Computed values

| Formula | Space group | Case | Theory | Remark | Result |
|---|---|---|---|---|---|
| OH-terminated amorphous Al2O3 (7.2 OH nm⁻²) | - | O atom (bonded to C, and to Al of the surface) of intact adsorbed benzaldehyde, surface coverage 0.90 nm⁻² | r2SCAN ΔSCF on r2SCAN+rVV10 geometries | its lab check passed, but had no case like this; one small patch, and a learned potential made the glass; the surface is metastable, as it has a lower form; less sure, as electrons probably drifted into a level that the hole pulls down | O 1s core ionization energy (relative to the vacuum level of the surface with no adsorbate, calibrated using one experimental peak) 537.98 eV; O 1s binding energy shift relative to the substrate peak 1.95 eV; screening component of the substrate-referenced oxygen 1s binding-energy shift -0.10 eV |
| wurtzite AlN | P63mc | Li on Al's site, in its lowest form at each charge | r²SCAN | not checked against measurements | lowest eigenvalue of the elastic dipole tensor in charge state 0 (positive for lattice expansion) 2.6 eV; P2 (q = 0), elastic dipole tensor eigenvalue with P1 ≤ P2 ≤ P3 (positive for expansion) 4.5 eV; largest principal value of the elastic dipole tensor in charge state 0 (positive for lattice expansion) 8.4 eV |
| breaking of the Sc-O bond in a cluster model of Sc2O3, Sc(OH)2(H2O)-OSc(OH)2(H2O), on reaction with HF in the aqueous phase | - | 3 additional explicit waters, etchant concentration 1 mol/L, via initial coordination of the entering group to the metal | ωB97M-V/SMD//B3LYP-D4 | this method missed its lab check; the metal has fewer neighbors than in many solids, so may react far more easily than its film; the metal may hold too few waters; ωB97M-V's barriers on metals are below measured ones; forms with a further bridge, which can be much lower, were left out | activation free energy at 25 °C (largest rise from the reactants or any earlier minimum) 54.7 kJ mol⁻¹; log10 of the pseudo-first-order Eyring rate constant per bond in s⁻¹ at 25 °C and 1 mol/L etchant 3.2 |
| gas-phase reaction AlMe2Et → AlHMe2 + C2H4 | - | - | PBE0-D3(BJ) | - | magnitude of the imaginary frequency at the transition state 611 cm^-1; TS C-H bond distance (cleaving bond) 1.759 Å; TS Al-C bond distance (cleaving bond) 2.163 Å; internuclear distance of the partially formed Al-H bond in the activated complex 1.670 Å |
| SiH2Cl2 adsorbed on a free monolayer of MoS2 | - | coverage 0.72 per nm², intact | rev-vdW-DF2//r2SCAN+rVV10 | not checked against measurements | electronic adsorption energy ΔE_ads, exothermic negative -0.32 eV |
| Al atom inserted into amorphous Ta75Si25 | - | relaxation started from the biggest holes in the network, averaged over sites | RPBE on r2SCAN geometries | the same calculation in r2SCAN missed its lab check; a learned potential made the glass; single hops understate the barrier to diffusion | energy barrier of the most facile single hop 0.76 eV; E_sol at the saddle point of the easiest hop, referenced to bulk Al 1.71 eV |
| Ir(111) with 3.9 F per nm² on its terrace | - | etch step *IrF4 + *F → IrF5(g) (the Ir is an adatom, and takes F from the terrace), 1.02 nm² cell | r2SCAN+rVV10 | the open-shell product is less sure | ZPVE correction to the reaction energy to the isolated products -0.02 eV |
| a-Si3N4 with 4.3 NH2/nm² and 4.3 NH/nm² | - | reaction N-H* + Ru(EtCp)2 → N-Ru(EtCp)* + EtCpH (Ru(EtCp)2 = bis(ethylcyclopentadienyl)ruthenium), A = 1.16 nm² per cell | rev-vdW-DF2//r2SCAN+rVV10 | r2SCAN+rVV10 missed its lab check on barriers; a higher saddle may lie on the way; a lower path may exist; its edge-sharing tetrahedra may be unusually reactive; one patch of a glass that a learned potential made; the slab has a lower form | transition-state energy relative to the separated reactants 1.62 eV |
| hafnium(IV) oxide | No. 14 | monoclinic baddeleyite phase, a < b < c, β = 100°, sheared on the (101) plane in the [010] direction, other stresses relaxed to zero | r²SCAN | - | Cauchy shear stress at 16.5% shear strain 12.8 GPa; Cauchy shear stress at 17.5% shear strain 12.6 GPa |
| InGaZnO4 in the amorphous state | - | In atom (bonded to 5 O; 3.69 Å from the defect) at an O vacancy holding one H (charge -1; as H on metal; the missing O was bonded to 1 In, 1 Ga and 1 Zn; nearest metals Ga at 1.4 Å, In at 1.7 Å, Zn at 2.2 Å, Zn at 3.3 Å and In at 3.5 Å) | r²SCAN | not checked against measurements; a learned potential made the glass; metals trap two of the electrons, and in HSE06 such forms are almost never as stable as charge +1; without the cell's charged background, about 0.2 eV higher per unit of positive charge; with the core hole its sign may differ | initial-state In 1s binding energy relative to the average for indium in the defect-free film -0.21 eV; initial-state In 1s core-level shift (CLS) from the same atom's binding energy in the pristine structure -0.11 eV |
| h-BN-like AlN with 33.3% In substitution on the cation sublattice, layers constrained to be planar | - | in-plane lattice fixed to that of wurtzite (0001) at -2% biaxial strain, one Al32In16N48 special quasirandom structure | HSE06 on r2SCAN+rVV10 geometries | not checked against measurements | film energy relative to the wurtzite-type film 643.4 meV per formula unit |
| CoSi2(111) (bare, Si-Co-Si termination) | - | O atom (bonded to C and Al, and to Si of the surface) of intact adsorbed AlMe2(OiPr), surface coverage 0.91 nm⁻² | r2SCAN ΔSCF on r2SCAN+rVV10 geometries | its lab check passed, but had no case like this; at best metastable, as a reacted form is lower | O 1s core-electron binding energy (CEBE) from EF on a scale anchored to one measured line 531.99 eV |
| the gas-phase reaction Al(CH3CH(CH3)O)(CH3)2 + Si(OH)(CH3)(OSiH3)2 → Al(OSi(CH3)(OSiH3)2)(CH3CH(CH3)O)(CH3) + CH4 | - | second reactant: a molecular model of a silanol beside a methyl; surface modeled: a low-k organosilicate | r2SCAN-D4//ωB97X-D3(BJ) | not checked against measurements; the new group bends back onto the metal, which a surface may not allow | enthalpy of reaction at 298 K -185.8 kJ mol⁻¹ |
| a free-standing (-101) film of 8 cation layers cut from monoclinic (P21/c) Hf0.5Zr0.5O2 | - | Hf and Zr in alternate planes, with 3 HF taken up on each face per 35 Å² cell | one-shot HSE06 on r2SCAN+rVV10 orbitals and geometries | not checked against measurements; sensitive to the arrangement of H | ionisation energy minus that of the adsorbate-free film (taken from the bulk valence band edge, mean of both sides) 1.35 eV |
| a free-standing (001) film of 4 cation layers cut from α-PbO2-type (Pbcn) GeO2 | - | indexed on a 4.3 × 5.3 × 4.8 Å cell, bare | r2SCAN+rVV10 | not checked against measurements; it may have no barrier to the lower form; only metastable | average cation Bader charge in cation layer 1 from the surface (averaged over both surfaces) 2.47 e; average cation Bader charge in cation layer 2 from the surface (averaged over both surfaces) 2.58 e |
| gas-phase reaction Hf(NMe2)3(hfac) → Hf(NMe2)3 + hfac | - | hfac: hexafluoroacetylacetonato | PBE0-D3(BJ) | - | shortest Hf–O bond distance to the departing ligand in the reactant 2.196 Å; longest Hf-O bond length to the leaving ligand in the reactant 2.199 Å; total Wiberg-Mayer bond order to the leaving ligand 0.82; net Bader charge on the leaving group in the reactant -0.80 e; De (frozen fragment geometries) 619 kJ mol⁻¹ |
| single gas-phase pair of neutral P and Os atoms | - | for the lowest-energy unrestricted determinant found | scalar-relativistic r2SCAN | - | S² expectation value at an internuclear distance of 1.2 Å 0.76; S² expectation value at an internuclear distance of 1.3 Å 0.76; S² expectation value at an internuclear distance of 1.4 Å 0.75; S² expectation value at an internuclear distance of 1.5 Å 0.76; S² expectation value at an internuclear distance of 1.6 Å 0.76; S² expectation value at an internuclear distance of 1.8 Å 0.77 |
| V_O–N complex near the a-Al2O3/a-InGaZn4O7 interface | - | depth in a-Al2O3 = 1.9 Å, relative to interface 1 | HSE06 | one site in one model; not checked against measurements | binding energy with respect to atomic N (positive = exothermic binding), q = 0 → 0 5.46 eV |
| CF2 adsorbate on non-crystalline SiO2 with an areal density of 4.1 Si-CH3 groups per nm² | - | undissociated, 0.69 molecules/nm² | r2SCAN+rVV10 | not checked against measurements; one small patch, and a learned potential made the glass; at best metastable, as a reacted form is lower in r2SCAN+rVV10 | electronic adsorption energy ΔE_ads, exothermic negative -0.36 eV |
| prereaction complex for the insertion SiH4(g) + GeH2(g) → GeH3SiH3(g) | - | total electron spin 0 | ωB97X-D3(BJ) | - | Si–H separation for the bond that undergoes scission in the reaction 1.56 Å; Mayer bond order for the silicon–hydrogen bond that undergoes cleavage in the reaction 0.65; Si–Ge distance (bond formed in the reaction) 2.89 Å; Si-Ge Mayer bond order (bond formed by the reaction) 0.33; Ge–H distance (bond formed in the reaction) 1.83 Å; Ge-H Mayer bond order (bond formed by the reaction) 0.30 |
| initially clean Al(110) after adsorption of 4.4 I atoms per nm² | - | surface area of 0.90 nm² per cell | r2SCAN+rVV10 | from a provisional projection | average I–Al ICOHP of added I bonded to 2 Al -3.07 eV; mean I-Al bond order (ICOBI) for added I bonded to 2 Al 0.53 |
| wet-etch reaction in which liquid water breaks the Si-Si bond of silicon modeled as a Si(SiH3)(OH)2-SiH3 cluster | - | competing associative path, not the lowest found, 3 extra explicit waters, pure water | r2SCAN-D4/SMD//B3LYP-D4 | this method missed its lab check | activation free energy at 25 °C (largest rise from the reactants or any earlier minimum) 83.5 kJ mol⁻¹ |
| Y-doped m-HfO2 (P21/c), 6.25 cat% Y, with 1.56% compensating O vacancies | - | epitaxially strained to the (111) plane of the polar phase at +2% biaxial strain, in its own lowest-energy orientation, single Hf30Y2O63 SQS | r2SCAN+rVV10 | - | mass density 10.124 g/cm3; ω_eff of the polar phonons 335 cm^-1 |
| SiH2I2* → SiHI2* + H* on Si-terminated tetragonal MoSi2(112) with 16.9 preadsorbed Si atoms/nm² | - | in-plane cell area 1.24 nm² | harmonic transition-state theory on r2SCAN+rVV10//rev-vdW-DF2 | the same calculation in rev-vdW-DF2 missed its lab check on clean surfaces' barriers; the surface itself rearranges; the layer rearranges into a lower form than its reference; the layer has a lower arrangement that the search missed; counts from the reactant's rearranged layer; a lower path, on which other bonds change too, may exist | log10(kf/s⁻¹) at 200 °C 9.5; log10(kf/s⁻¹) at 300 °C 10.0; log10(kf/s⁻¹) at 400 °C 10.4; log10 of the backward rate constant in site⁻¹ s⁻¹ at 300 °C and unit coverages -3.8 |